{"formula": "ordered BaZnSi0.5Sn0.5", "sg": "P-6m2, hexagonal", "xc": "HSE06", "remark": "doubtful: it includes the strain energy of another functional's geometry", "formation energy [eV per atom]": -0.49}